At the r²SCAN shifted to the HSE06 gap level, magnesium aluminum vanadium sulfide (Mg₂Al₃VS₈) (space group R3̄m) shows a calculated onset above band gap of 0.08 eV, an onset of direct absorption at 10 per μm of 4.54 eV, a direct absorption at 589 nm of 0.00 per μm and an efficiency of an ideal solar cell 0.5 μm thick by direct absorption of 9.2 %. According to HSE06 hybrid DFT, alpha-Mg₂C₃ has a calculated least direct gap of 3.52 eV and a calculated band gap with spin-orbit coupling of 2.42 eV. At the r2SCAN meta-GGA level, Sr3Ni4Ga2 (space group C2/m) shows an interband ε2 (3 eV) of 7.6 and an interband ε2 (5 eV) of 3.7. According to r2SCAN meta-GGA, yttrium fluoride (YF₃) (space group Cmcm) has a bulk modulus of 117 GPa. According to r²SCAN+rVV10, C₁₀H₁₄MnN₈O₂ (space group P1̄) has a log moment slope with log volume of -0.03 and a hydrostatic bulk modulus of 12.8 GPa. According to r²SCAN+U, silver manganese fluoride (Ag₂MnF₆) (space group C2/m) has an electron mass (along a) of 1.4 m_e, an electron mass (along b) of 2.7 m_e and an electron mass (normal to the ab plane) of 5.4 m_e. According to HSE06 hybrid DFT, thallium yttrium bismuth selenide (Tl₂YBiSe₄) (space group P2/m) has a calculated least direct gap of 1.54 eV, a calculated band gap with spin-orbit coupling of 0.36 eV and a calculated least direct gap with spin-orbit coupling of 0.81 eV. At the r2SCAN meta-GGA level, Ti2CuAl (space group P4/mmm) shows a quadrupole coupling size (Cu) of 19.9 MHz, a highest NQR line (Cu) of 9.97 MHz, a field gradient Vzz (Al) of -2.17 ×10²¹ V/m², a field gradient's asymmetry (Al) of 0.09, a quadrupole coupling size (Al) of 7.69 MHz and a highest NQR line (Al) of 2.30 MHz. According to r²SCAN+rVV10, C28H36O2S4Si2 (space group P-1) has a mean Bader charge (H) of 0.03 e, a mean Bader charge (Si) of 2.90 e, a mean Bader charge (C) of -0.18 e, a mean Bader charge (O) of -1.18 e and a mean Bader charge (S) of 0.17 e. According to r2SCAN meta-GGA, Zn₂P₃Cl (space group C2/c) has a quadrupole coupling size (Cl) of 16.7 MHz and a highest NQR line (Cl) of 8.42 MHz. According to r2SCAN meta-GGA, In₅Ga₅Bi intermetallic (space group P6̄m2) has a mean Bader charge (In) of 0.22 e, a mean Bader charge (Ga) of -0.15 e and a mean Bader charge (Bi) of -0.34 e. According to r²SCAN+rVV10, iridium vanadium telluride (IrVTe₄) (space group Pmn2₁) has a volume of 26 Å³/atom.